Within DFT-PBEsol, a neutral In-on-Au antisite (site 2 of 2) in PdAu4In2 (Cmmm) (28-atom cell) is found to have a DOS within ~0.4 eV of E_F of 0.372 states/eV per atom.
Ga4Pt3Y (P4/mmm, no. 123) was studied in DFT-PBEsol, where its DOS within ~0.4 eV of E_F equals 0.456 states/eV per atom.
A neutral Rh-on-Y antisite in YScRhNi (F-43m) (32-atom cell) was studied in PBEsol+SOC, where its DOS within ~0.4 eV of E_F equals 0.638 states/eV per atom.
Within DFT (r2SCAN), CoPt3 (Pm-3m, no. 221) is found to have a DOS within ~0.4 eV of E_F of 0.792 states/eV per atom, a spin polarization near the Fermi level of -18.81 % and a largest local spin magnetic moment μ_spin of 2.246 μB. Measurements on it find an ordered moment of 1.64 μB (Cu3Au type, for Co, atomically ordered).
In substituting for V in A15 V3Pd (Pm-3n) (1 in 24) was studied in BEEF-vdW, where its DOS within ~0.4 eV of E_F equals 1.271 states/eV per atom.
Within hybrid DFT (HSE06), the Ga(Ni) defect (next to 6 Te) in Ni2SbTe3 (P-3m1, no. 164) (substitution level 1/12) is found to have a DOS within ~0.4 eV of E_F of 0.377 states/eV per atom.
Within r2SCAN+SOC, the Ga(Rh)^0 defect in Ga6Ir2Rh (P-3m1, no. 164) (36-site supercell) is found to have a DOS within ~0.4 eV of E_F of 0.411 states/eV per atom.
Within DFT-PBEsol, the Va(Al)^0 defect in Al3Ca3Sn2Zn (P31m, no. 157) (27-site supercell) is found to have a DOS within ~0.4 eV of E_F of 0.327 states/eV per atom.
Cu substituting for Zn in Ag4Zn (C2/m) (1 in 7) was studied in hybrid DFT (HSE06), where its DOS within ~0.4 eV of E_F equals 0.234 states/eV per atom.
In3Pt12Zr (P4/mmm, no. 123) was studied in DFT (LDA), where its DOS within ~0.4 eV of E_F equals 0.590 states/eV per atom.
Within AM05, the Hf(Yb) defect (3-fold site) in CdCu2Yb5 (Fmmm, no. 69) (substitution level 1/20) is found to have a DOS within ~0.4 eV of E_F of 0.666 states/eV per atom.
A neutral S interstitial in Hf3ZrS5Te3 (P3m1) (48-atom cell) was studied in r2SCAN+D3(BJ), where its DOS within ~0.4 eV of E_F equals 0.185 states/eV per atom.